Within EAM (force field), tetragonal TaMoCuAl5 [P4/mmm, no. 123] is found to have a lowest optical phonon at the zone centre (negative if imaginary) of 74.08 cm⁻¹.

trigonal GaAlN2 [P3m1, no. 156] was studied in PBEsol, where its lowest optical phonon at the zone centre (negative if imaginary) equals 116.2 cm⁻¹.

orthorhombic In4P2AsSb [Amm2, no. 38] was studied in GFN1-xTB (tight binding), where its lowest optical phonon at the zone centre (negative if imaginary) equals -29.06 cm⁻¹.

Within PBE, cubic LaPd3Se4 [Pm-3n, no. 223] is found to have a lowest optical phonon at the zone centre (negative if imaginary) of -28.61 cm⁻¹.

Within PBEsol, trigonal lithium aluminum disulfide [P3m1, no. 156] is found to have a lowest optical phonon at the zone centre (negative if imaginary) of 79.44 cm⁻¹ and a mean electronic relative permittivity of 4.550.

hexagonal HfZr [P-6m2, no. 187] (+1.5% biaxial strain in the (0001) plane) was studied in PET-OMat-S (machine-learned potential), where its lowest optical phonon at the zone centre (negative if imaginary) equals 78.53 cm⁻¹.

Within PBE, wurtzite MgTe [P63mc] (+1.6% biaxial strain in the (11-20) plane) is found to have a lowest optical phonon at the zone centre (negative if imaginary) of 40.12 cm⁻¹, a mean electronic relative permittivity of 5.489 and a long-wavelength refractive index (mean over directions) of 2.343.

MoSSe [P-6m2] (at 2 GPa) was studied in PET-OMAD-S+D3(BJ) (machine-learned potential), where its lowest optical phonon at the zone centre (negative if imaginary) equals 42.21 cm⁻¹.

1T-titanium disulphide (-1% biaxial strain in the (0001) plane) was studied in rev-vdW-DF2, where its lowest optical phonon at the zone centre (negative if imaginary) equals 181.9 cm⁻¹.

A 2D sheet of nickel(IV) oxide (+3% biaxial strain in its plane) was studied in SCAN, where its lowest optical phonon at the zone centre (negative if imaginary) equals 522.0 cm⁻¹.

Within PBE, cubic Ba2AgSb [Fm-3m, no. 225] (-1% biaxial strain in the (110) plane) is found to have a lowest optical phonon at the zone centre (negative if imaginary) of 53.80 cm⁻¹.

Within PET-OMat-S (machine-learned potential), rhombohedral Co2CuAl2 [R3m, no. 160] is found to have a lowest optical phonon at the zone centre (negative if imaginary) of 84.11 cm⁻¹.

trigonal Al2PAs [P3m1, no. 156] was studied in r2SCAN, where its lowest optical phonon at the zone centre (negative if imaginary) equals 52.59 cm⁻¹, its mean electronic relative permittivity equals 7.784, its long-wavelength refractive index (mean over directions) equals 2.790 and its birefringence (extraordinary less ordinary index) equals 0.001.

Within PBE, TiRu2Al [P4/mmm] (+1% uniaxial strain along [001]) is found to have a lowest optical phonon at the zone centre (negative if imaginary) of 148.4 cm⁻¹.

monoclinic HfZrS2Se2 [Pm, no. 6] was studied in r2SCAN+rVV10, where its lowest optical phonon at the zone centre (negative if imaginary) equals 64.90 cm⁻¹.

Within CHGNet 0.3.0 (machine-learned potential), FeBO3 [R-3c] (on the lattice of ScBO3) is found to have a lowest optical phonon at the zone centre (negative if imaginary) of -78.02 cm⁻¹.